First-principles data

Compound; Space group; Case; Theory; Remark; Result
alpha-BaP2Zn2; -; -; the study of doping limits (r²SCAN+rVV10, against HSE06's band edges); -; "n-type doping limit (E_CBM − EF) -0.18 eV; lowest Fermi level attainable by p-type doping, referenced to the VBM -0.72 eV"
Co2Ga9Sc3; Immm; -; r²SCAN; -; "calculated density 6.63 g/cm^3; E_compound − E_competing phases 32 meV atom⁻¹; atomization energy per atom 3.85 eV atom⁻¹; D(EF) 0.19 per eV per atom"
Ga2SnTe; I-42d; -; HSEsol; -; V/N 29 Å3/atom
Mn16PdCr7O32; P1; -; HSE; the magnetic order is undecided; net spin moment 0.4 Bohr magnetons per atom
Zr2Si; I4/mcm; (312) surface; GGA-PBEsol; -; vacuum work function 3.8 eV
β-CuPd(110) slab; -; -; r²SCAN; -; non-dissociative H2O adsorption energy with the r2SCAN functional -0.36 eV
Ba2La2Se5; Cmcm; -; r²SCAN+rVV10; -; "elastic shear modulus 18 GPa; elastic modulus (E) 48 GPa"
Heusler Co2NbAl; Fm-3m; (110) surface; r²SCAN; -; "ΔE_H* (r2SCAN) -1.00 eV; ΔE_S* (r2SCAN) -3.44 eV; r²SCAN adsorption energy difference ΔE_H* − ΔE_S* 2.44 eV"
ordered Cd0.75Zn0.25Se; P-43m; -; r²SCAN; -; compression modulus 55 GPa
Co3Ga2(0001) slab; R-3m; -; r²SCAN; -; surface energy σ 1.4 J/m²
CdLi8(110) slab; I4/mmm; -; r²SCAN; -; vacuum work function 3.1 eV
PdSiS3; C2/m; (20-3) surface; r²SCAN+rVV10; -; surface energy σ 0.2 J/m²